DFT results

| Formula | Space group | System | Theory | Remark | Result | lab value |
|---|---|---|---|---|---|---|
| Pu2Pt2In | P4/mbm | Sn substituting for In, 1 in 6 | DFT-PBEsol | not the ground state | density of states within about 0.4 eV of the Fermi level 2.709 states/eV per atom; spin polarisation near the Fermi level 79.43 %; net spin moment of the cell 61.85 μB; largest spin moment on one atom 4.706 μB | - |
| Ge5 Si2 Sn5 | P3m1 | Pb-on-Ge substitution (site 1 of 5), 1 in 15 | DFT-PBEsol | - | substitution energy 0.71 eV | - |
| Ag1 Cu8 Pt3(001) slab | C2/m | 19.2 Å film | DFT (r2SCAN) | doubtful: the cells may differ in a second way, such as a distortion that only some of them made, so their differences needn't come from the stated change | surface energy 1.65 J/m² | - |
| Mg1 O5 Zn4 | Immm | - | DFT (LDA) | doubtful | hole mass (harmonic mean over directions) 1.020 m_e | - |
| Mo1 Nb2 V1(110) slab | F-43m | 6.7 Å film | hybrid DFT (HSE06) | - | density of states within about 0.2 eV of the Fermi level 0.882 states/eV per atom | - |
| Al1 Ir1 Ta1(10-10) slab | P-62m | 6.4 Å film | DFT-PBEsol | - | density of states within about 0.2 eV of the Fermi level 0.863 states/eV per atom | - |
| As14Be2Te19 | P1 | close pair | HSE06+D3(BJ) | doubtful: it includes the strain energy of another functional's geometry | interaction energy of the pair (negative for attraction) -1.751 eV | - |
| Al5 As5 In2 Sb2 | Cm | neutral In antisite on the Al site (site 2 of 5), 42-atom cell, from the pure elements | DFT (r2SCAN) | - | formation energy 0.45 eV | - |
| Hf3ZrO | Pm-3m | - | r2SCAN+rVV10 | - | formation energy -1.15 eV per atom | - |
| Nb1 Ta1 V1 W9 | Imm2 | - | hybrid DFT (HSE06) | - | volume 15.9 Å³ per atom | - |
| WRh3 | P63/mmc | Sr substituting for Rh, 1 in 18 | HSE12 | - | density of states within about 0.4 eV of the Fermi level 0.428 states/eV per atom | - |
| Ga5 In1 N6(100) slab | C2 | 4.9 Å film | TASK | - | ionization potential 5.62 eV | - |
| Pd1 Zn3 | Pm-3m | - | WC | - | density of states within about 0.2 eV of the Fermi level 0.289 states/eV per atom; mean Fermi velocity 11.70 10⁵ m/s | - |
| Ag1 Pd3 Ti2 | P4/mmm | - | MACE-MPA-0 (machine-learned potential) | - | formation energy -0.44 eV per atom | - |
| Hf5 N5 Ti1(100) slab | C2/m | 14.1 Å film | SCAN+rVV10 | - | work function 3.46 eV | - |
| In3 Pd2 Pt1 Y3 | P-62m | - | r2SCAN+SOC | - | density of states within about 0.2 eV of the Fermi level 0.720 states/eV per atom | - |
| Nb1 Ti1(110) slab | I4/mmm | 4.9 Å film | hybrid DFT (HSE06) | doubtful: it includes the strain energy of another functional's geometry | surface energy 1.96 J/m² | - |
| Ge1 Ni1 Ti1 | - | film, in (110) orientation,, about 8 Å thick (on the ordered crystal's own axes), with Sn for the outermost Ge | optB88-vdW | - | work function 4.45 eV | - |
| Y3Au4Ga2 | C2/m | (110) surface, 8.2 Å film | r2SCAN+SOC | - | work function 3.55 eV | - |
| TiS3 | Cmcm | sheet, 2 layers | HSE06+D3 | - | calculated band gap 1.04 eV | bulk TiS3 (P21/m): band gap = 1.3 eV |
| Ge2 In1 K1 O6(001) slab | C2/c | 5.4 Å film | DFT-PBEsol | - | surface energy 0.93 J/m² | - |
| In1 Pt1 Y2(110) slab | P4/mmm | 12.5 Å film | DFT (r2SCAN) | - | mean distance to the nearest neighbour 2.992 Å; distance between the film's outermost nuclei 10.04 Å; shortest distance between two atoms 2.798 Å | - |
| LaTaSi3 | P63/mmc | (11-20) surface, 12.4 Å film | hybrid DFT (HSE06) | - | density of states within about 0.2 eV of the Fermi level 0.484 states/eV per atom | - |
| Cu1 Pt3 | R-3m | - | N12 | - | calculated band gap 0.00 eV | - |
| famatinite-type InGa3N4(100) slab | - | 4.6 Å film | MACE-MPA-0 (machine-learned potential) | - | surface energy 1.73 J/m² | - |
| C1 Hf4 N3 | P4/mmm | - | DFT (r2SCAN) | - | density of states within about 0.2 eV of the Fermi level 0.260 states/eV per atom | - |
| Ca2 Pd1 Si3 Zn4 | P-4m2 | Na-on-Ca substitution, 1 in 8 | hybrid DFT (HSE06) | - | density of states within about 0.4 eV of the Fermi level 0.267 states/eV per atom | - |
| protactinium tetrachloride(001) slab | I41/amd | 7.5 Å film | DFT-PBEsol | doubtful | work function 4.59 eV | - |
| Co3 Pt1 | I4/mmm | - | HSEsol | - | net magnetic moment 1.58 μB per atom | - |
| AlTe | C2/m | sheet, 1 layer | DFT (LDA) | - | ionization potential 5.22 eV | - |
| Mg4 Se5 Zn1 | I-4m2 | - | DFT-PBEsol | - | calculated smallest direct gap 2.131 eV | - |
| Au1 Ba1 Sn3(100) slab | I4mm | 7.5 Å film | DFT (r2SCAN) | doubtful | density of states within about 0.2 eV of the Fermi level 0.524 states/eV per atom | - |